Simulation summary

Crystal & Space group & System & Method & Remark & Surface formation energy [J/m2] & measured \\
\hline
TiGeSi & Imm2 & (010) surface, 7.0 Å film & MACE-MPA-0 (machine-learned potential) & doubtful & 1.5 & - \\
cadmium hafnate(001) surface & #12 & 7.1 Å film & DFT-PBE & - & 0.8 & - \\
TaVO5 & Pmn21 & (100) surface, 5.6 Å film & DFT-r2SCAN & - & 0.6 & - \\
PtPdSi$_2$(100) surface & #31 & 10.6 Å film & DFT-PBE & doubtful: it includes the strain energy of another functional's geometry & 1.4 & - \\
CaGeSi(11$\bar{2}$0) surface & #160 & 9.8 Å film & PBE+D3(BJ) & doubtful: it includes the strain energy of another functional's geometry & 1.1 & - \\
TaGe$_2$Sb(11$\bar{2}$0) surface & #160 & 5.5 Å film & DFT-r2SCAN & doubtful: it includes the strain energy of another functional's geometry & 0.7 & - \\
LaIrGe$_3$(100) surface & #107 & 6.7 Å film & DFT-PBE & - & 1.0 & - \\
IrCuAl2 & Cmme & (110) surface, 4.3 Å film & PBE+rVV10L & doubtful: it includes the strain energy of another functional's geometry & 1.8 & - \\
chalcopyrite silver gallium ditelluride(110) surface & - & 6.7 Å film & SevenNet-l3i5 (machine-learned potential) & - & 0.2 & - \\
GaAl$_3$N$_4$(11$\bar{2}$0) surface & #156 & 6.3 Å film & DFT-PBEsol & doubtful: it includes the strain energy of another functional's geometry & 2.2 & - \\
orthorhombic PtSi & Pnma & (010) surface, 5.5 Å film & DFT-PBE & - & 1.4 & - \\
In$_5$GaN$_6$(10$\bar{1}$0) surface & #157 & 5.2 Å film & PET-OMAD-S (machine-learned potential) & - & 1.5 & - \\
HfMoSi & Pnma & (001) surface, 12.2 Å film & PET-MAD-S 1.6 (machine-learned potential) & - & 2.7 & - \\
corundum-type divanadium trioxide(0001) surface & - & 7.2 Å film & PET-OMat-S (machine-learned potential) & - & 1.3 & - \\
CdMgTe2 & P3m1 & (11-20) surface, 11.4 Å film & DFT (LDA) & - & 0.4 & - \\
chromium orthoniobate(100) surface & #119 & 3.9 Å film & AM05 & doubtful: it includes the strain energy of another functional's geometry & 0.6 & - \\
FeNiB$_2$(100) surface & #31 & 7.7 Å film & DFT-PBEsol & doubtful & 3.4 & - \\
In$_5$As$_2$Sb$_3$(11$\bar{2}$0) surface & #160 & 4.5 Å film & DFT-r2SCAN & - & 0.4 & - \\
L12 hafnium trialuminide(111) surface & - & 21.1 Å film & DFT-r2SCAN & doubtful: it includes the strain energy of another functional's geometry & 1.1 & - \\
W & Pm-3n & (111) surface, 4.0 Å film & DFT-PBEsol & - & 3.9 & W (Im-3m): mean surface energy 2.9 J/m² \\
cuprite red copper oxide(111) surface & - & 7.5 Å film & DFT-PBEsol & doubtful: it includes the strain energy of another functional's geometry & 1.0 & - \\
GeCSi$_6$(010) surface & #8 & 7.3 Å film & MACE-MPA-0 (machine-learned potential) & - & 1.1 & - \\
WMo(010) surface & #65 & 13.5 Å film & PET-OMAD-S (machine-learned potential) & - & 3.2 & - \\
HfSnO$_4$(010) surface & #65 & 13.6 Å film & DFT-PBE & doubtful: it includes the strain energy of another functional's geometry & 1.0 & - \\
alpha-quartz GeO2 & P3121 & (0001) surface, 9.6 Å film & MACE-MPA-0 (machine-learned potential) & - & 0.5 & - \\
palladium(111) surface & #225 & 13.7 Å film & PET-OMAD-S (machine-learned potential) & - & 1.5 & Pd (fcc, Fm-3m): mean surface energy 2.1 J/m² \\
Cu$_4$Zn(110) surface & #87 & 12.3 Å film & DFT-PBEsol & doubtful: it includes the strain energy of another functional's geometry & 1.9 & - \\
B20 iron monosilicide(001) surface & - & 6.7 Å film & MACE-MPA-0 (machine-learned potential) & - & 2.1 & - \\
CrWB$_2$(010) surface & #38 & 7.6 Å film & rVV10 & doubtful: it includes the strain energy of another functional's geometry & 4.0 & - \\
MgSnO2 & P21/m & (010) surface, 5.3 Å film & AM05 & doubtful: it includes the strain energy of another functional's geometry & 0.8 & - \\
stishovite (silicon(IV) oxide) & #136 & (101) surface, 6.8 Å film & PBE+D4 & doubtful: it includes the strain energy of another functional's geometry & 2.3 & SiO2 (phase not stated): mean surface energy 0.307 J/m² (silica) \\
MgZn2O3 & Imm2 & (010) surface, 4.8 Å film & DFT-PBEsol & - & 1.1 & - \\